[DFT-r2SCAN] monoclinic ordered Si0.5Ge0.125Sn0.375 (Cm), -2% [100] uniaxial strain (remark: doubtful: the gap is so narrow that the bands may be crossed or inverted): theoretical energy band gap = 0.05 eV
[DFT-PBEsol] monoclinic Bi3La3LuSb3Y2 (Cm): wavenumber of the lowest-lying optical phonon at the Brillouin zone centre (negative if imaginary) = 55.04 1/cm
[DFT-r2SCAN] BaHfP2O8 (C2/m), +0.75% uniaxial strain along [001]: total (electronic + ionic) dielectric constant = 12.7
[DFT-PBEsol] orthorhombic CaFH3K2 (Immm), -1% equibiaxial strain in (001): volume per atom = 18.7 A^3/atom
[DFT (LDA)] Nb (Fddd), +1.5% biaxial strain in the (010) plane: electronic density of states near the Fermi level (within about 0.2 eV) = 1.070 states/eV per atom, mean Fermi speed = 5.707 10⁵ m/s, mean in-plane stress σ∥ (positive = tensile) = 2.720 GPa
[DFT-r2SCAN] Pb7Sn3 (C2/m), -1% biaxial strain in the (001) plane: wavenumber of the lowest-lying optical phonon at the Brillouin zone centre (negative if imaginary) = 19.66 1/cm
[DFT (LDA)] tetragonal ordered Hf0.5Ti0.5Au (P4mm), pressure: 5 GPa: volume per atom = 16.7 A^3/atom
[DFT-PBEsol] tetragonal CuHfPdPt (I-4m2), +1.6% equibiaxial strain in (001) (remark: without LO-TO splitting): maximum zone-center phonon frequency (no LO-TO splitting) = 176 1/cm
[MS0] K3RbGe2As4 (Cm), -1% uniaxial strain along [100]: theoretical lowest direct bandgap = 1.473 eV
[DFT-HSE06] Hf3In2Al (P4/mmm): wavenumber of the lowest-lying optical phonon at the Brillouin zone centre (negative if imaginary) = 63.75 1/cm
[DFT-PBEsol] orthorhombic Mg2S3TeZn2 (Amm2), ε = -3.6% along [010], all other strain components zero (remark: doubtful): mean high-frequency relative permittivity = 5.760, n_avg (long-wavelength limit, mean over directions) = 2.400
[DFT-PBEsol] tetragonal Ge2VW3 (P4/mmm): volume per atom = 14.7 A^3/atom